unsupported 2-cation-layer HfO₂ (001) slab cleaved from the tetragonal P42/nmc phase, indexed on a 3.6 × 3.6 × 5.2 Å cell, in-plane lattice relaxed, with areas as cut, bare, held to its symmetry | r²SCAN+rVV10 (remark: not checked against measurements; keeps its phase only while its symmetry is held; the k-mesh can miss a band edge) | ionisation energy (mean of both faces) 8.76 eV | electron affinity (mean of both faces) 3.15 eV | theoretical band gap (counting any surface states) 5.61 eV